DFT results

* Ca3PI3 (Pmm2): HSE calculated bandgap 2.91 eV
* Ba2 Cd1 F2 Te2 (P-4m2): HSE calculated bandgap 2.57 eV